First-principles data

Q: What does DFT (PBE) give for a neutral Si vacancy (V_Si) in CN4Si2 in Aea2, orthorhombic (supercell of 28 atoms)?
A: The net μ_spin per cell is 4 μB and the maximum site-projected spin moment is 0.300 μB.

Q: What does LAK give for a neutral O vacancy (V_O) (site 2 of 6) in γ-O3W (supercell of 32 atoms) (remark: doubtful: the moment doesn't fit the electron count, so bands are partly filled on this k-mesh)?
A: The net μ_spin per cell is 0.889 μB and the maximum site-projected spin moment is 0.541 μB.

Task: estimate the PBE0 result for a neutral Pb vacancy (V_Pb) in rock-salt PbSe (supercell of 32 atoms) (remark: doubtful).
Answer: net μ_spin per cell 2 μB

Task: estimate the DFT (PBEsol) result for a neutral Se vacancy in Na2SeO4 in Fddd (28-atom cell).
Answer: net μ_spin per cell 6 μB and maximum site-projected spin moment 0.914 μB

Q: What does DFT (PBEsol) give for a neutral Hf vacancy (site 1 of 2) in BaSr2Hf3O9 in P4/mmm (30-atom cell)?
A: The net μ_spin per cell is 3.904 μB and the maximum site-projected spin moment is 0.465 μB.

Task: estimate the hybrid DFT (HSE06) result for N substituting for S (next to 1 Hg and 3 Zn) in MgHgZn2S4 in P3m1 (6.25% N) (remark: doubtful).
Answer: net μ_spin per cell 0.000 μB and maximum site-projected spin moment 0.000 μB

Task: estimate the DFT (r2SCAN) result for Sn-site Bi (Bi_Sn) in lead-tin yellow type I (O4Pb2Sn) in P42/mbc, tetragonal (sublattice concentration 1/4) (remark: doubtful).
Answer: net μ_spin per cell 0.999 μB

Task: estimate the DFT (PBE) result for a neutral Mg vacancy (V_Mg) (site 1 of 2) in ordered Mg0.25Zn0.75O in Cm, monoclinic (supercell of 32 atoms) (remark: doubtful: the moment doesn't fit the electron count, so bands are partly filled on this k-mesh).
Answer: net μ_spin per cell 1.754 μB and maximum site-projected spin moment 0.357 μB